DFT results

Formula; Space group; Case; Method; Remark; Result
Ba3LaAg4; P4/mmm; neutral Ba-on-La antisite, 32-atom cell; r²SCAN; -; density of states within about 0.4 eV of the Fermi level 0.814 states/eV per atom
HfZrCGe; P6̄m2; Zr(Hf)×, calculated in a cell of 32 atoms; r2SCAN+SOC; -; density of states within about 0.4 eV of the Fermi level 0.358 states/eV per atom
ordered In₀.₅Al₀.₅P₀.₅Sb₀.₅; P3m1; Bi(Sb), dopant: Bi, 25%; LDA; -; density of states within about 0.4 eV of the Fermi level 0.161 states/eV per atom
La₈P₄S₃; C2/m; -; LDA; -; density of states within about 0.4 eV of the Fermi level 0.612 states/eV per atom
pyrite-type RuO₂; -; -; optB88-vdW; -; density of states within about 0.4 eV of the Fermi level 0.562 states/eV per atom
ZrTa3Nb4; P4/mmm; neutral Ta vacancy (site 2 of 3), 32-atom cell; r²SCAN; -; density of states within about 0.4 eV of the Fermi level 1.229 states/eV per atom
VSnO2; R-3m; Bi substituting for Sn, 1 in 7; TM; -; "density of states within about 0.4 eV of the Fermi level 0.518 states/eV per atom; spin polarisation near the Fermi level 76.11 %; net spin moment of the cell 13.43 μB; largest spin moment on one atom 1.791 μB"
TaNb₄TiC₃; Cm; -; BEEF-vdW; -; density of states within about 0.4 eV of the Fermi level 0.449 states/eV per atom
Zr₃FeN; Cmcm; Ga(Fe), 1 out of 6; LDA; -; density of states within about 0.4 eV of the Fermi level 0.774 states/eV per atom
Hf₂Ti₂Al₃; Cmmm; Sc(Hf), 1 out of 8; GAM; -; density of states within about 0.4 eV of the Fermi level 0.646 states/eV per atom
La5Ag2Sn; I4/mcm; Lu substituting for La (12-fold site), 1 in 20; HSE; -; density of states within about 0.4 eV of the Fermi level 0.917 states/eV per atom
CaCu2O3; Pmmn; Sc substituting for Ca, 1 in 8; r²SCAN; -; density of states within about 0.4 eV of the Fermi level 0.292 states/eV per atom
NbIr3; Pm-3m; -; r²SCAN; -; density of states within about 0.4 eV of the Fermi level 0.384 states/eV per atom
Cr3Si-type Nb₃Sb; -; -; GGA-PBEsol; -; density of states within about 0.4 eV of the Fermi level 0.731 states/eV per atom
YRh2Sn; P4/mmm; neutral Rh-on-Y antisite, 32-atom cell; SG4; -; density of states within about 0.4 eV of the Fermi level 0.591 states/eV per atom
Ta₂NbSe₃; R32; -; rVV10; -; density of states within about 0.4 eV of the Fermi level 0.815 states/eV per atom
Y₆N₅F; C2/m; -; r2SCAN+SOC; -; density of states within about 0.4 eV of the Fermi level 0.204 states/eV per atom
Bi3Sb5P6Se2; Cm; -; LDA; -; density of states within about 0.4 eV of the Fermi level 0.354 states/eV per atom
Zr2NbPt9; P4/mmm; -; r²SCAN; doubtful: the average over energy may be far from the value at the Fermi level itself, and can even change the other way; density of states within about 0.4 eV of the Fermi level 0.641 states/eV per atom
La₅AgSn₂; I4/mmm; Li(Ag), 1 out of 4; HSE; -; density of states within about 0.4 eV of the Fermi level 0.874 states/eV per atom
Ag₁₅In₄Sn; P4/mmm; Vac(In)× (site 1 of 2), calculated in a cell of 40 atoms; r²SCAN; -; density of states within about 0.4 eV of the Fermi level 0.291 states/eV per atom
BaRh2Zn2; I4/mmm; -; GGA-PBEsol; -; density of states within about 0.4 eV of the Fermi level 0.597 states/eV per atom
Mg₄Bi₃; I4̄3d; -; optB86b-vdW; -; density of states within about 0.4 eV of the Fermi level 0.500 states/eV per atom
TaMoC₂; P3̄m1; -; r²SCAN; -; density of states within about 0.4 eV of the Fermi level 0.567 states/eV per atom
Pt2Cu; P3m1; Ag substituting for Cu (next to 3 Cu and 9 Pt), 1 in 12; HSE; -; density of states within about 0.4 eV of the Fermi level 0.513 states/eV per atom
SrAg₂Al₂; Cmme; -; mBEEF; -; density of states within about 0.4 eV of the Fermi level 0.478 states/eV per atom
MgV₂O₄; I4₁/amd; Na(Mg), 1 out of 4; HSE; not the ground state; "density of states within about 0.4 eV of the Fermi level 0.144 states/eV per atom; spin polarisation near the Fermi level 100 %; net spin moment of the cell 15 μB; largest spin moment on one atom 1.636 μB"
SnGe3; R3m; neutral Sn vacancy (site 2 of 2), 32-atom cell; LDA; -; density of states within about 0.4 eV of the Fermi level 0.233 states/eV per atom
Zr₅TaAsN₅; Cm; close dopant pair; GGA-PBEsol; -; "density of states within about 0.4 eV of the Fermi level 0.343 states/eV per atom; interaction energy of the pair (negative for attraction) -1.277 eV"
Ba2Pt4Cu5Au; Cmmm; -; r²SCAN; -; "density of states within about 0.4 eV of the Fermi level 0.375 states/eV per atom; shear modulus (Hill average) 41.91 GPa; Young's modulus (Hill average) 111.8 GPa; energy of mixing from BaPt2Au3 and BaPt2Cu3 in the P6/mmm structure -11.28 meV/atom; Poisson's ratio (Hill average) 0.334; longitudinal speed of sound in a polycrystal 3.773 km/s"
Fe₆AlGe; P6̄m2; Vac(Fe)× (site 2 of 2), calculated in a cell of 24 atoms; HSE; -; "density of states within about 0.4 eV of the Fermi level 0.359 states/eV per atom; spin polarisation near the Fermi level -32.02 %; net spin moment of the cell 46.8 μB; largest spin moment on one atom 2.999 μB"
AgCd₂GaO₄; I4̄2m; Cl(O), 1 out of 16; WC; -; density of states within about 0.4 eV of the Fermi level 0.052 states/eV per atom